{"compound": "a-SiO₂ (4.1 OH/nm²)", "system": "tetrakis(dimethylamido)hafnium adsorbed on a full inhibitor layer of acetic acid (bound by AcOH + OH* → C2H3O2* + H2O; 3.4 per nm²), less one molecule per cell,, at a gas pressure of 10 Pa, in a 1.45 nm² simulation cell", "method": "transition-state theory on r2SCAN+rVV10", "remark": "not checked against measurements; one patch of a glass that a learned potential made; the slab has a lower form; with estimated vibrations", "log10 of the fractional coverage of physisorbed or chemisorbed intact molecules in equilibrium with the gas at 250 °C, not counting reactions": -9.5}
{"compound": "amorphous Si₃N₄ film surface with NH₂ and NH site densities of 4.3 and 4.3 nm⁻², respectively", "system": "hexafluoroacetylacetone (enol) adsorbed, at a gas pressure of 10 Pa, in a 1.16 nm² simulation cell", "method": "transition-state theory on rev-vdW-DF2//r2SCAN+rVV10", "remark": "not checked against measurements; one patch of a glass that a learned potential made; the slab has a lower form", "log10 of the fractional coverage of physisorbed or chemisorbed intact molecules in equilibrium with the gas at 250 °C, not counting reactions": -7.9}
{"compound": "Ru(0001) (clean surface)", "system": "(2,4-dimethylpentadienyl)(ethylcyclopentadienyl)ruthenium adsorbed on a full inhibitor layer of acetic acid (bound by AcOH → C2H3O2* + ½ H2; 7.6 per nm²), less one molecule per cell,, at a gas pressure of 10 Pa, in a 1.57 nm² simulation cell", "method": "transition-state theory on rev-vdW-DF2//r2SCAN+rVV10", "remark": "not checked against measurements; with estimated vibrations", "log10 of the fractional coverage of physisorbed or chemisorbed intact molecules in equilibrium with the gas at 250 °C, not counting reactions": -11.4}
{"compound": "W(110) (clean surface)", "system": "Mo(CO)6 adsorbed on a full inhibitor layer of pyrrole (bound by pyrrole → C4H4N* + ½ H2; 4.7 per nm²), less one molecule per cell,, at a gas pressure of 10 Pa, in a 1.48 nm² simulation cell", "method": "transition-state theory on rev-vdW-DF2//r2SCAN+rVV10", "remark": "not checked against measurements; with estimated vibrations", "log10 of the fractional coverage of physisorbed or chemisorbed intact molecules in equilibrium with the gas at 250 °C, not counting reactions": -8.0}